Calculated properties

hybrid DFT (HSE06) gives the point defect Se_O in baddeleyite-type HfO₂ (charge +3, spin 1/2, on the O site with 3 Hf at a mean 2.08 Å, about C1 symmetry, nucleus: Se with 2 O at 1.93 to 1.98 Å and 3 Hf at 2.55 to 2.83 Å, part of the defect and with the most spin) (remark: this charge is never the stable one; the isotropic part lacks core polarization; in a test radical the isotropic part was over 25% off the all-electron value) an isotropic ⁷⁷Se hyperfine coupling a of 1155 MHz and an axial ⁷⁷Se hyperfine coupling b (A∥ = a + 2b) of 269 MHz. PBEsol on HSE06 geometries predicts that Se on C's site in C (Fd-3m) (charge +1, spin 1/2, about Cs symmetry, nucleus: Se with 4 C at 1.79 to 1.84 Å, part of the defect and with the most spin) (remark: the isotropic part lacks core polarization; in a test radical the isotropic part was over 25% off the all-electron value) has an isotropic ⁷⁷Se hyperfine coupling a of 1572 MHz and an axial ⁷⁷Se hyperfine coupling b (A∥ = a + 2b) of 119 MHz.